Simulation summary

1. fcc cobalt, phosphorus on a lattice site ($\mathrm{P_{Co}}$): RPBE local moment on the solute 0.0 μB, change in the total moment from the defect -3.0 μB
2. CHCCCHCHC* dissociation into CCHCHC* and CHC* on Rh(211): rev-vdW-DF2 (remark: not checked against measurements) reaction energy (each species adsorbed separately) -0.69 eV
3. BCl3 adsorbed on aminated monoclinic HfO2(001), with 3.8 bridging NH2 and 3.8 bridging OH per nm², coverage 0.95 per nm², intact: r2SCAN+rVV10 (remark: the surface is metastable, as it has a lower form) shortest bond from adsorbate Cl to surface Hf 2.92 Å, shortest bond from adsorbate B to surface O 1.42 Å, shortest hydrogen bond (O-H···Cl, from the surface's H to the acceptor) 2.09 Å, largest change in B-Cl bond length on adsorption 0.211 Å
4. rearranged form of amorphous SiO2 with F, one impact of a neutral 25 eV Ar atom, incident along the normal, on a line that passes 0.81 Å from F at the top and 1.47 Å from Si 1.3 Å below the top, slab at 0 K: RPBE on r2SCAN geometries (remark: not checked against measurements; one trajectory, not a mean; a learned potential made the glass) lasting energy change (of the relaxed slab and whatever left it, at rest, over the untouched slab and the free projectile) 2.72 eV
5. electron-impact ion-pair formation from gas-phase Cu(C$_2$H$_4$) giving C$_2$H$_4$⁺ + Cu⁻: CCSD(T)//ωB97X-D3(BJ) (remark: not checked against measurements) thermochemical threshold energy at 0 K 9.51 eV
6. amorphous In$_2$O$_3$, In atom (bonded to 5 O; to 6 O without the defect; 2.54 Å from the defect) at an O vacancy (charge +2; the missing O was bonded to 4 In; nearest metals In at 2.3 Å, In at 2.5 Å, In at 2.5 Å, In at 2.6 Å and In at 3.1 Å): r²SCAN (remark: not checked against measurements; a learned potential made the glass; without the cell's charged background, about 0.2 eV higher per unit of positive charge; with the core hole its sign may differ) initial-state In 1s binding-energy shift (relative to its element's mean in the defect-free film) 0.14 eV, initial-state In 1s binding-energy shift (relative to the same atom without the defect) 0.51 eV
7. AlN (aluminum nitride), argon interstitial ($\mathrm{Ar_{i}}$), with the pure elements as reservoirs: rev-vdW-DF2 with HSE06 band edges (remark: a lower state may be missing; not converged with the cell's size; not checked against measurements) formation energy with Fermi level in mid gap 10.16 eV, most stable charge with Fermi level in mid gap 0.00 e
8. a Ga vacancy with added H near the interface of amorphous SiO2 on amorphous InGaZnO4 (model 2), 2.4 Å into the amorphous InGaZnO4 from interface 1: HISS (remark: one site in one model; the defect moves or rebonds away from this site; includes a wider rearrangement of the stack; not checked against measurements) binding energy (positive if bound) relative to a free H atom (charge 0 before and after) 4.48 eV, binding energy (positive if bound) relative to a free H atom (Fermi level at the CBM of amorphous InGaZnO4) 3.27 eV
9. amorphous Ga-Zn oxide (Ga:Zn = 1:2), Zn atom (bonded to 4 O at 1.93 to 2.02 Å), defect-free, quenched sample 1: HSE06 on r2SCAN geometries (remark: such values missed their lab check; a learned potential made the glass) quadrupole coupling C_Q of ⁶⁷Zn 16.2 MHz
10. amorphous In-Ga-Zn oxide (In:Ga:Zn = 1:1:2), O atom (bonded to 1 Ga and 3 Zn; 2.60 Å from the defect) at interstitial H (charge +1; as a hydroxyl; nearest metals Ga at 2.3 Å, Zn at 2.4 Å, Zn at 2.5 Å, Zn at 2.6 Å and In at 3.1 Å): r²SCAN (remark: such values missed their lab check; a learned potential made the glass) quadrupole coupling C_Q of ¹⁷O -1.00 MHz, field-gradient asymmetry η 0.39
11. gas-phase fragmentation of the TiF$_3$Cl⁻ anion to TiF$_2$Cl⁻ and atomic fluorine: ωB97M-V//ωB97X-D3(BJ) (remark: not checked against measurements; a ground state's spin is unsure) dissociation energy at 0 K 6.20 eV
12. amorphous Ga2O3, O atom (bonded to 3 Ga at 1.85 to 1.96 Å) (the lower in coupling of 2 such), defect-free, quenched sample 2: r²SCAN (remark: such values missed their lab check; a learned potential made the glass; the sign means little, as η is near 1) quadrupole coupling C_Q of ¹⁷O 3.53 MHz, field-gradient asymmetry η 0.95
13. hexagonal GaN (gallium nitride) in P6$_3$mc, No. 186, γ-line for a rigid shift of 1/3[1-100] on the (0001) plane, in the glide set, with 2×10²⁰ free electrons per cm³: r²SCAN (remark: not checked against measurements) unstable stacking fault energy (relaxed only along the normal) 1905 mJ/m², fraction of the slip at the energy's maximum (relaxed only along the normal) 0.5, greatest restoring stress (relaxed only along the normal) 33.24 GPa, fault energy after the whole slip (relaxed only along the normal) 49.2 mJ/m²
14. wurtzite Al0.67Sc0.33N with Ti on 8.33% of the cation sites and C on 8.33% of the anion sites, stress-free, one quasi-random Al28Sc16Ti4C4N44 cell: r2SCAN+rVV10 (remark: this method missed its lab check) electromechanical coupling kt² 24.8 %
15. an extra Mg atom in amorphous LaAlO3, mean over cells' lowest sites: HSE06 on r2SCAN geometries (remark: not checked against measurements; a learned potential made the glass; charge or spin leaves the guest in some cells; an electronic state is unsure; a charge between them is left out, as it didn't stay on the guest) transition level above valence band (+2/0) 4.64 eV
16. hexagonal Al$_5$W in P6$_3$22, No. 182, anti-site disordering, long-range order parameter 0.74, where 1 is ordered and 0 random: LDA on PBEsol geometries density of states at the Fermi level 0.34 states/(eV atom), energy above the perfect crystal 0.084 eV/atom
17. amorphous phase of In-Ga-Zn-O with 2:1:2 cation stoichiometry, In atom (neighbours O at 2.14, 2.16, 2.16, 2.23 and 2.27 Å; H at 1.92 Å; nearest metal Zn at 3.08 Å; 1.92 Å from the defect) at an O vacancy holding one H (charge -1; as H on metal; the missing O was bonded to 2 In and 2 Zn; nearest metals Zn at 2.0 Å, In at 2.1 Å, In at 2.3 Å, Zn at 2.4 Å and Ga at 2.7 Å): HSE06 ΔSCF on r2SCAN geometries (remark: not checked against measurements; a learned potential made the glass; it may ionize in a larger cell; metals trap two of the electrons, and in HSE06 such forms are almost never as stable as charge +1; without the cell's charged background, about 0.2 eV higher per unit of positive charge) core-level In 3d binding-energy shift (relative to its element's mean in the defect-free film) 0.20 eV
18. gaseous TiCpH3⁺, doublet, rearranged, cation of: (cyclopentadienyl)trihydridotitanium: ωB97X-D3(BJ) zero-point energy 2.916 eV
19. Ru(acac)2 adsorbed on Al-terminated RuAl(100), acac: acetylacetonate: rev-vdW-DF2 shortest bond from adsorbate Ru to surface Al 2.38 Å, shortest bond from adsorbate O to surface Al 1.79 Å, longest Ru-C bond length within the adsorbate 2.27 Å, longest C-C bond length within the adsorbate 1.51 Å, longest C-O bond length within the adsorbate 1.36 Å
20. H-adsorbed PtSi(010) surface in the MnP structure, 1 H atom per cell, 134 Å² surface cell: r²SCAN mean Si-H bond length between added atoms and the substrate 1.49 Å
21. bare monoclinic ZrO2(-111): HSE06+D3(BJ)//r2SCAN+rVV10 (remark: a thin slab's edges, which may be those of its other face) valence band maximum relative to the vacuum level -7.54 eV, conduction band minimum relative to the vacuum level -2.34 eV
22. one Mo atom on free-standing pristine monolayer 1H-MoSe2: RPBE on r2SCAN+rVV10 geometries (remark: the same calculation in r2SCAN+rVV10 missed its lab check) energy relative to the free atom (at the transition state for passing through) 0.10 eV
23. (111) surface of silicon with one H atop every top-layer Si atom, etch step (*Si)SiF3 + HCl(g) → *SiH + SiClF3(g) (HCl breaking the last Si-Si back bond; once the site has reacted with 2 HF), 1.15 nm² cell: transition-state theory on r2SCAN+rVV10 (remark: this method missed its lab check on barriers; a higher saddle may lie on the way; other bonds change too) log10 of the rate of crossing the barrier in s⁻¹ (from the gas at 1 Torr, per free site, 25 °C) -23.1, log10 of the rate of crossing the barrier in s⁻¹ (from the gas at 1 Torr, per free site, 250 °C) -11.8, log10 of the rate of crossing the barrier in s⁻¹ (from the gas at 1 Torr, per free site, 600 °C) -5.6, log10 of the rate constant of crossing the barrier in s⁻¹ (from the adsorbed state, 25 °C) -16.7, log10 of the rate constant of crossing the barrier in s⁻¹ (from the adsorbed state, 250 °C) -4.4
24. product complex of the gas-phase reaction Si(CH3)2(N(CH3)2)2 + Si(OCH3)(OSiH3)3 → Si(CH3)2(OCH3)(N(CH3)2) + Si(OSiH3)3(N(CH3)2), singlet; second reactant: a molecular model of a methoxy group; surface modeled: silica: ωB97M-V//ωB97X-D3(BJ) (remark: not checked against measurements) enthalpy at 298 K relative to the separated reactants -36.8 kJ/mol
25. anatase TiO$_2$ supercell of 16 formula units with 1 Sc and 1 V substituting for Ti, lowest arrangement found, stress-free, space group P1, the ideal anatase cell's axes a ≤ b: LDA (remark: not checked against measurements) lattice constant a 3.748 Å, lattice constant b 3.761 Å, lattice constant c 9.456 Å, volume per formula unit 33.32 Å³, largest deviation of a cell angle from 90° 0.4 degrees
26. bare W(110), MoO2Cl2 adsorbed on a full inhibitor layer of butylphosphonic acid (bound by BuPO3H2 → PC4H10O3* + ½ H2; 5.4 per nm²), 1.48 nm² cell: optB88-vdW//r2SCAN+rVV10 (remark: not checked against measurements; the adsorbed precursor is ionized, so this holds only at about one per cell) molecular adsorption energy (negative if bound) -1.13 eV
27. IrSi in Pnma, randomly placed Si atoms on Ir sites, 12.0 per 100 lattice sites, or 24% of the Ir sites, atoms at rest, averaged over directions: r2SCAN + Kubo-Greenwood on PBEsol geometries (remark: not checked against measurements; the true value may be far higher, owing to localization; part may come from the host's own distortion; a cell changed shape, which a film might not allow) residual resistivity 427 μΩ cm, residual resistivity per defect concentration 36 μΩ cm per % of sites
28. Mo(110)-(2×1)-O (θ = 1/2, 3-fold hollow sites), surface O atom (bonded to 3 Mo, and to Ru of the adsorbate; 0.1 Å above the adsorbate-free surface's top heavy atom; one of 2 alike) beside intact adsorbed (benzene)(1,3-cyclohexadiene)ruthenium, coverage 0.89 per nm²: r2SCAN ΔSCF on r2SCAN+rVV10 geometries (remark: its lab check passed, but had no case like this; partly dissociated, with a bond stretched by over 18%; at best metastable, as a reacted form is lower) core-level O 1s binding energy (from the Fermi level, calibrated to one measured line) 530.43 eV
29. hexagonal TaSi$_2$ (tantalum disilicide) in P6$_2$22, No. 180, chlorine interstitial ($\mathrm{Cl_{i}}$): LAK + defect scattering theory (remark: not checked against measurements; a host atom left its site as it relaxed; another form has nearly the same energy) residual resistivity in the dilute limit (averaged over directions) 57.4 μΩ cm per at.%
30. TaN in P-6m2, free-standing 1.88 nm thick (0001) film, 13 atomic layers, both faces Ta-terminated: r²SCAN (remark: magnetic here, unlike the bulk, perhaps spuriously; functionals differ widely on its moments; another spin state competes) largest atomic magnetic moment 0.21 μB, lowest atomic magnetic moment (negative if opposed to the largest) 0.00 μB, net sum of the atomic magnetic moments (per 13-atom cell) 0.44 μB
31. gas-phase electron–CoOCl collision process yielding the CoCl⁺ fragment ion, a neutral O atom and 2 free electrons: ωB97M-V//ωB97X-D3(BJ) (remark: not checked against measurements; unsure, as CCSD(T) disagrees) thermochemical threshold energy at 0 K 12.60 eV
32. sixth intermediate in the aqueous cleavage of the Si-N bond of Si(NH2)F2-NHSiH3 (a cluster model of silicon nitride) by F⁻, 3 further explicit waters, etchant at 1 mol/L, associative path; at this point: adduct: ωB97M-V/SMD//B3LYP-D4 Si-N Wiberg bond order (bond to the leaving group) 0.36, intrinsic atomic orbital charge on the central Si 1.89 e, intrinsic atomic orbital charge on the leaving N -0.93 e, Si-O Wiberg bond order (new bond) 0.57